{"compound": "orthorhombic SnMgN2", "space_group": "#33", "method": "r2SCAN, of the electrons alone, at long wavelengths", "optical anisotropy Δn": 0.076, "index of refraction": 2.347}
{"compound": "monoclinic Ca3Ge2As4", "space_group": "#14", "method": "r2SCAN, of the electrons alone, at long wavelengths", "optical anisotropy Δn": 0.216, "index of refraction": 3.220}
{"compound": "orthorhombic Nb3KO8", "space_group": "#59", "method": "HSE06, of the electrons alone, at long wavelengths", "optical anisotropy Δn": 0.224, "index of refraction": 1.873}
{"compound": "ferroelectric Nb2Bi2SrO9", "method": "HSEsol, of the electrons alone, at long wavelengths", "optical anisotropy Δn": 0.020, "index of refraction": 2.266}
{"compound": "triclinic TiHf3Sr4O12", "space_group": "#2", "method": "PBE0, of the electrons alone, at long wavelengths", "optical anisotropy Δn": 0.013, "index of refraction": 2.031}
{"compound": "trigonal Zn2MgP2", "space_group": "#164", "method": "r2SCAN, of the electrons alone, at long wavelengths", "optical anisotropy Δn": 0.035, "index of refraction": 3.256}
{"compound": "alpha-Rh2O3", "method": "PBE0, of the electrons alone, at long wavelengths", "optical anisotropy Δn": 0.146, "index of refraction": 2.909}
{"compound": "rhombohedral PaScSe4", "space_group": "#166", "method": "r2SCANh, of the electrons alone, at long wavelengths", "optical anisotropy Δn": 0.115, "index of refraction": 3.414}
{"compound": "LiGaSi2Se6", "space_group": "Cc", "method": "HSEsol, of the electrons alone, at long wavelengths", "optical anisotropy Δn": 0.121, "index of refraction": 2.317}
{"compound": "rhombohedral Zn4TeSe3", "space_group": "#160", "method": "HSEsol, of the electrons alone, at long wavelengths", "optical anisotropy Δn": 0.011, "index of refraction": 2.555}
{"compound": "Ba4Ti11O26", "space_group": "P1", "method": "r2SCANh, of the electrons alone, at long wavelengths", "optical anisotropy Δn": 0.136, "index of refraction": 2.146}
{"compound": "CdAlSbTe", "space_group": "Pca21", "method": "r2SCANh, of the electrons alone, at long wavelengths", "optical anisotropy Δn": 0.030, "index of refraction": 2.870}
{"compound": "tetragonal MnAg2SiS4", "space_group": "#82", "method": "HSE06, on the structure from r2SCAN, of the electrons alone, at long wavelengths", "optical anisotropy Δn": 0.050, "index of refraction": 2.316}
{"compound": "Mg3BiSb", "space_group": "P3m1", "method": "r2SCAN, of the electrons alone, at long wavelengths", "optical anisotropy Δn": 0.246, "index of refraction": 3.579}
{"compound": "monoclinic Ti2Sc2O7", "space_group": "#12", "method": "r2SCANh, of the electrons alone, at long wavelengths", "optical anisotropy Δn": 0.089, "index of refraction": 2.014}
{"compound": "Mg(BrO3)2·H2O", "space_group": "P21/c", "method": "r2SCAN0, of the electrons alone, at long wavelengths", "optical anisotropy Δn": 0.087, "index of refraction": 1.541}
{"compound": "ilmenite-type MgGeO3", "method": "r2SCANh, of the electrons alone, at long wavelengths", "optical anisotropy Δn": 0.076, "index of refraction": 1.810, "measured": "MgGeO3 (phase not stated): refractive index 1.755 (at 589 nm, middle principal value)"}
{"compound": "tetragonal BeCd3Te4", "space_group": "#121", "method": "HSEsol, of the electrons alone, at long wavelengths", "optical anisotropy Δn": 0.024, "index of refraction": 2.684}
{"compound": "monoclinic LuO2H", "space_group": "#11", "method": "HSE06, of the electrons alone, at long wavelengths", "optical anisotropy Δn": 0.059, "index of refraction": 1.837}
{"compound": "orthorhombic Pt3CdO6", "space_group": "#65", "method": "HSE06, of the electrons alone, at long wavelengths", "optical anisotropy Δn": 0.383, "index of refraction": 2.804}
{"compound": "Ca2ZrO4", "space_group": "Pbam", "method": "r2SCAN, of the electrons alone, at long wavelengths", "optical anisotropy Δn": 0.092, "index of refraction": 1.957}
{"compound": "tetragonal SnHg2SiP4", "space_group": "#82", "method": "r2SCANh, of the electrons alone, at long wavelengths", "optical anisotropy Δn": 0.042, "index of refraction": 3.441}
{"compound": "orthorhombic MoHfO4", "space_group": "#65", "method": "HSE06, on the structure from r2SCAN+U, of the electrons alone, at long wavelengths", "optical anisotropy Δn": 0.362, "index of refraction": 2.308}
{"compound": "tetragonal Cd5OS4", "space_group": "#119", "method": "r2SCAN, of the electrons alone, at long wavelengths", "optical anisotropy Δn": 0.026, "index of refraction": 2.387}